Computed values

formula, symmetry, theory, atomic volume [Å3/atom]
NaBiSn2O6, "R3, no. 146", SevenNet-0 (machine-learned potential), 13.5